According to PBEsol, Cd₃ZnS₂Se₂ (space group Pm) (ε_biax = +2.4% in the (001) plane) has a lattice constant a of 7.327 Å, a lattice constant b of 4.227 Å, a lattice constant c of 7.076 Å, a density of 5.051 g/cm³, a mean distance to the nearest neighbour of 2.477 Å and a shortest distance from S to its first shell of neighbours of 2.365 Å. According to PBEsol, ordered GaP₀.₅As₀.₅ (space group P3m1) has an elastic constant C33 of 171.0 GPa, an elastic constant C44 of 38.13 GPa, a Poisson's ratio (Hill average) of 0.245, a Vickers hardness (empirical estimate) of 7.137 GPa, a longitudinal speed of sound in a polycrystal of 5.411 km/s and a transverse speed of sound in a polycrystal of 3.146 km/s.